Formula & Case & Functional & Remark & Segregation energy from a substitutional site in bulk Cu (negative if bound) (most stable site) [eV] \\
\hline
Nb at the Cu(111)/β-Si₃N₄(0001) coincidence interface & one solute atom per 0.50 nm², matched at 9:1 surface cells, rotated by 0°, Si3N4 strained by -0.3% and -0.3% & RPBE & not checked against measurements; an idealized interface, with no sites tried inside the Si3N4 & -0.76 \\